DFT results

* perovskite CaTiO3:Na,Ta (1 Na_Ca + 1 Ta_Ti per 8 f.u.), one quasi-random cell, stress-free: r2SCAN+rVV10 (remark: not checked against measurements; the perovskite cell's tilts and polarity may come from its cation order) formation energy relative to 0.875 perovskite CaTiO3 + 0.125 perovskite NaTaO3 26.7 meV per formula unit